DFT results

According to r²SCAN+rVV10, La6 Pt2 S1 Se3 (C2/m) has a density of states at the Fermi level of 0.69 per eV per atom.

According to r2SCAN, La6Ag5Sb (Immm) has a density of states at the Fermi level of 0.94 per eV per atom.

At the r2SCAN level, Ge2 Y2 Zr1 (P4/mbm) shows a density of states at the Fermi level of 0.62 per eV per atom.

At the r2SCAN level, Fe1 Pt6 Zr1 (P4/mmm) shows a density of states at the Fermi level of 0.49 per eV per atom.